First-principles data

* gaseous CuCl(NH2), name: amidochlorocopper: G0W0@ωB97X-D3(BJ)//ωB97X-D3(BJ) (remark: not checked against measurements) vertical ionization energy from occupied level 13 (counted from the HOMO, degenerate levels as one) 12.5 eV, vertical ionization energy from occupied level 14 (counted from the HOMO, degenerate levels as one) 13.5 eV, vertical ionization energy from occupied level 15 (counted from the HOMO, degenerate levels as one) 15.7 eV, vertical ionization energy from occupied level 16 (counted from the HOMO, degenerate levels as one) 17.8 eV, vertical ionization energy from occupied level 17 (counted from the HOMO, degenerate levels as one) 23.4 eV, vertical ionization energy from occupied level 18 (counted from the HOMO, degenerate levels as one) 27.2 eV
* Si2H6(ads) on (Co,Si)-terminated CoSi(100) with CH2CHCH2(ads) already present at 3.4 nm⁻², 1.17 nm² surface supercell: rev-vdW-DF2 (remark: the layer rearranges into a higher form than its reference, and a lower one may exist; an adsorbed state may be short-lived; it may split as it lands) q_Bader(ads) -0.10 e, adsorption-induced work function change 0.29 eV, ω_max of the adsorbate (harmonic) 2145 1/cm
* reaction Si3H8* → SiH3SiH2* + SiH3* on Si-terminated CoSi2(111) precovered with 1.3 iPr-amd per nm², 1.49 nm² cell, iPr-amd: N,N'-diisopropylacetamidinate: rev-vdW-DF2 (remark: not checked against measurements) energy change of the surface reaction, each species adsorbed on its own -1.27 eV
* the aqueous half-reaction [WOCl(OH)2(H2O)2] + H⁺ + e⁻ ⇌ [WCl(OH)3(H2O)2]: ωB97M-V/SMD//B3LYP-D4 with no outer waters (remark: this method missed its lab check; the method's mean absolute error on like measurements is 0.49 V) standard potential E° vs. SHE -0.57 V
* cubic Y2O3 (Ia-3), Si on Y's site next to interstitial O, in its lowest form at each charge: HSE06 (remark: not checked against measurements) charge-state transition level (+/-) referenced to the VBM 1.81 eV, pressure coefficient of the energy separation from the VBM up to the (+1/-1) level 23 meV/GPa, d[EC − ε(+1/-1)]/dP 6 meV/GPa
* polar orthorhombic HfO2 (space group 29) with cation-site Nd at 6.25% and compensating O vacancies on 1.56% of the O sublattice, (111) film under +2% biaxial strain, one quasirandom Hf30Nd2O63 supercell, lowest of the unconstrained polarization-reversal paths found, 32 f.u. reversed: PBEsol (remark: not checked against measurements) ferroelectric switching barrier 37.7 meV per formula unit
* N dopant at the O site of amorphous Ga-Zn-O with cation ratio Ga:Zn = 1:1, averaged over sites, Fermi level at EC, chemical potentials from ½N2 and ½O2: r2SCAN (remark: a learned potential made the glass; not checked against measurements, and a related check on crystals missed) defect formation energy E^f[X^q] for q = +1 5.96 eV, defect formation energy E^f[X^q] for q = -1 3.64 eV
* breaking of the Mo-O bond in a cluster model of MoO3, MoO2(OH)-OMoO2OH, on reaction with OH⁻ in the aqueous phase, hydrolytic pathway, 1 M etchant, 2 added explicit waters: ωB97M-V/SMD//B3LYP-D4 (remark: this method missed its lab check; the metal has fewer neighbors than in many solids, so may react far more easily than its film; the metal may hold too few waters; ωB97M-V's barriers on metals are below measured ones; forms with a further bridge, which can be much lower, were left out) overall free-energy barrier ΔG‡ (25 °C, largest climb from the reactants or any earlier minimum) 25.7 kJ mol⁻¹, per-bond log10 TST rate (rate in s⁻¹) for 1 M etchant at T = 25 °C 8.3
* amorphous HfO2 with 6.7 F atoms/nm², intact adsorbed Si2H6, adsorbed at an areal density of 0.84/nm²: r²SCAN on r²SCAN+rVV10 geometries (remark: one small patch, and a learned potential made the glass; the surface is metastable, as it has a lower form) ΔVL on adsorption with respect to the adsorbate-free substrate -0.49 eV
* SiHSi* → SiH* + Si* on Rh(100): harmonic transition-state theory on optB88-vdW//rev-vdW-DF2 (remark: the same calculation in rev-vdW-DF2 missed its lab check on barriers) 300 °C reverse rate constant per site at unit coverages, log10(k/s⁻¹) 3.0
* InP (#216), ordered Sn-for-In substitution (1 per 8 In sites), charge-neutral In7SnP8 cell with F-43m symmetry, under [111] uniaxial tensile stress, remaining stresses zero: RPBE tensile stress (true) at 1% extension 0.64 GPa, tensile stress (true) at 2.5% extension 1.68 GPa, tensile stress (true) at 5% extension 3.52 GPa, tensile stress (true) at 7.5% extension 5.23 GPa, tensile stress (true) at 10% extension 6.70 GPa, tensile stress (true) at 12.5% extension 7.81 GPa
* reaction N2H4* → 2 NH2* on Ir(111) precovered with 1.9 hfac per nm², 1.61 nm² cell, hfac: hexafluoroacetylacetonate: optB88-vdW//rev-vdW-DF2 (remark: the same calculation in rev-vdW-DF2 missed its lab check on clean surfaces' barriers; the barrier may be too low, as DFT didn't follow the whole path; the clean surface's cell may differ in width) change in transition-state energy from the clean surface, with both energies relative to the gas -0.40 eV
* monoclinic HfO2(001) on amorphous SiO2, Hf atom (bonded to 7 O at 2.00 to 2.80 Å; 4.0 Å from the defect's centre; 1.5 Å into the monoclinic HfO2 from the interface) at an O vacancy with added N (charge +3; 0.6 Å into the amorphous SiO2 from the interface) in a stack: HSE06 ΔSCF (remark: atoms' shifts narrowly missed their lab check; one small model of the interface; includes a wider rearrangement of the stack; atoms move off their sites; the atoms were relaxed in a higher electronic state; the frozen core made Hf's shifts 21% too large in test molecules) Hf 4f core-level shift relative to the mean binding energy inside the defect-free monoclinic HfO2 1.23 eV
* ferroelectric Pca2_1 Hf0.5Zr0.5O2(001) film sandwiched between Mo(110) electrodes under short-circuit conditions, 8 cation planes thick, ordered alloy, bcc Mo strained to fit the film, abrupt single-domain model, polarization counted from cubic fluorite, with 1/6 O added for each outermost cation at its top interface, at the bottom electrode: r²SCAN+rVV10 (remark: this method missed its lab check; includes any change in the interface's bonding) electron barrier change ΔΦn upon polarization switching (away from the electrode minus toward it) -0.02 eV, effective screening length of the electrodes -0.002 Å
* V_O near the interface of orthorhombic Hf0.5Zr0.5O2 with its (100) face on amorphous Al2O3, 5.1 Å into the amorphous Al2O3 from interface 1, at a site bonded to 3 Al, Fermi level at the VBM of orthorhombic Hf0.5Zr0.5O2, against O2 molecules: HSE06 (remark: one site in one model; not checked against measurements) E^f (q = +1) 2.33 eV, E^f (q = 0) 6.63 eV
* wurtzite GaN (P63mc), Ca on Ga's site next to Cd on Ga's site, in its lowest form at each charge: HSEsol (remark: not checked against measurements) relaxation volume (charge state -1, electron reservoir at the VBM) 18.6 Å^3, relaxation volume at charge -1, Fermi level at the bottom of the conduction band 12.7 Å^3, ∂E^f/∂ε_biax, (001) plane, tensile ε > 0, q = -1, EF = VBM -407 meV/%, strain sensitivity of the defect formation energy under [100] uniaxial tensile stress, signed minimum over orientations (q = -1, Fermi level at VBM) -138 meV/%, maximum strain derivative of the defect formation energy over orientations, uniaxial tension along [100], charge state -1, Fermi level at the VBM -136 meV/%